two-step (AB) thermal ALD of Mo on single-crystal Mo(110), A = Mo(C6H6)2, B = NH3, doses: 10 Pa for 2 s then 100 Pa for 10 s, with 5 s purges by a mean-field microkinetic model on r²SCAN+rVV10//rev-vdW-DF2 (worse than guessing on published processes) (remark: this model missed its lab check; the model has no sink for the precursor's carbon, so any that stays limits growth; no growth of Mo, with solid MoN favoured; that may be false, as this functional puts deposition too far uphill) → net areal density of Mo atoms added per cycle at 200 °C 0.00 atoms/nm²
thermal-mode ALD of MoSi2, step 1 Mo(PF3)6, step 2 SiH3N(CH3)2, on the Si-terminated tetragonal MoSi2(112) growth surface, doses: 10 Pa for 2 s then 100 Pa for 10 s, with 5 s purges by a mean-field microkinetic model on optB88-vdW//rev-vdW-DF2 (worse than guessing on published processes) (remark: this model missed its lab check; saturation is unsure, as dense layers rebuild the surface; no growth of MoSi2, with solid Si3N4 favoured; that may be false, as this functional puts deposition too far uphill) → net areal density of Mo atoms added per cycle at 100 °C 0.00 atoms/nm², net areal density of Si atoms added per cycle at 100 °C 0.00 atoms/nm²